DFT-PBE gives NbW4 (R-3m) a formation energy from the elements of -0.06 eV/atom.
DFT-PBE gives MnFeAsCl (P3m1) (P = 4 GPa) (remark: doubtful) a density of electronic states g(E) within roughly 0.2 eV on either side of the Fermi level of 0.412 states/eV per atom and a near-E_F spin polarization of 42.70 %.
DFT-r2SCAN predicts that YLuTa2O8 (C2) (+2.4% (001) biaxial strain) has a maximum first-shell bond length around yttrium of 2.471 angstrom and a strain along the (001) plane normal of -2.070 %.
PBE+U gives Mg3Mn3B4O12 (R3) a largest local spin magnetic moment μ_spin of 4.620 μB.